ωB97M-V//ωB97X-D3(BJ) gives gaseous Ni(allyl)(hfac) (name: (allyl)(hexafluoroacetylacetonato)nickel) a contribution of carbon 2p atomic orbitals to the molecular orbital holding the excess electron in the relaxed anion of 58 %, a contribution of oxygen 2p atomic orbitals to the molecular orbital holding the excess electron in the relaxed anion of 30 %, a contribution of fluorine 2p atomic orbitals to the molecular orbital holding the excess electron in the relaxed anion of 5 % and an rms radius of the anion orbital holding the extra electron after geometry relaxation of 2.0 Å.